DFT results

Within an optimally tuned hybrid (PBE-based), Bi<sub>2</sub>Ge<sub>3</sub>O<sub>9</sub> (space group #176) is found to have a tuned short-range exact-exchange mixing parameter of 26.1 % and a ⟨r²⟩ − ⟨r⟩² of the Wannier function used for tuning of 0.94 Å².
The (001) facet of Au(NO<sub>2</sub>)(NO<sub>3</sub>)<sub>4</sub> (space group #14) was studied in r2SCAN, where its ionization potential (IP) equals 8.19 eV.
The (102) facet of GaAlI<sub>4</sub> (space group #52) was studied in r2SCAN, where its surface energy equals 0.04 J m-2.
Within HSEsol, Ge<sub>3</sub>Te<sub>4</sub> (space group #12) is found to have a ρ of 5.75 g cm⁻³ and a formation energy ΔE<sub>cp</sub> relative to the most competing phases of 48 meV/atom.